HSE run on GeSiAs (space group R-3m) finished: calculated band gap = 0.43 eV
HSE run on CdZn2TeIBr3 (space group P3m1) (remark: without spin-orbit coupling) finished: calculated band gap = 0.00 eV